Simulation summary

r2SCAN+U predicts that pre-perovskite PbTiO3 (I4/m) has a net moment of 0.0 μB per atom.

r2SCAN+U predicts that FeNi24O30Zn5 (#12) has a net moment of 0.1 μB per atom.

r2SCAN+rVV10 gives Ba2In2Se5 (#15) a net moment of 0.0 μB per atom.

r2SCAN+rVV10 predicts that B7BeLa2 (#62) has a net moment of 0.0 μB per atom.